Calculated properties

Calculations on silicon dicarbodiimide (Si(CN₂)₂) (Pn3̄m) with r2SCAN+rVV10 yield an average volume per atom of 20.9 Å3/atom.

With DFT-r2SCAN, we obtain for Rh₂FeGa (Cmcm) a theoretical density of 10.24 g cm⁻³, an E_coh of 5.10 eV per atom and an electronic DOS g(E_F) of 0.386 per eV per atom.

With DFT-r2SCAN, we obtain for a (0 0 1) slab of Cs₂AuBi (Cmcm) a specific surface energy of 0.12 J/m².

With r2SCAN+rVV10, we obtain for In₂Ge₂S₃ (P3m1) an average volume per atom of 23.6 Å3/atom.

Calculations on Rb3LiMn2ScF11 (Fmmm) with r2SCAN+U yield a theoretical density of 4.06 g cm⁻³ and a formation energy with respect to competing phases of 46 meV per atom.

Calculations on Pt₂Si₃ (Pnma) with DFT-r2SCAN yield an average volume per atom of 16.0 Å3/atom.

With DFT-r2SCAN, we obtain for Tl₂MoO₆ (C2/c) an average volume per atom of 13.5 Å3/atom.

With DFT-r2SCAN, we obtain for InVO4 (Cmcm) an E_form of -2.28 eV per atom.

With DFT-r2SCAN, we obtain for Mn₂Ni₃Si₃ (Cmcm) (no spin) an average volume per atom of 10.9 Å3/atom.

With r2SCAN+U, we obtain for MnOs2O6 (Pbcn) a magnetization M of 0.00 μB per atom.

With DFT-r2SCAN, we obtain for Fe₃CoAl₆ (P4/mmm) a theoretical density of 5.25 g cm⁻³, a formation energy with respect to competing phases of 50 meV per atom, an E_coh of 4.29 eV per atom and an electronic DOS g(E_F) of 0.30 per eV per atom.

Calculations on MnTi₃N₃ (P4/nmm) with DFT-r2SCAN yield a rigidity modulus of 163 GPa and an E-modulus of 394 GPa.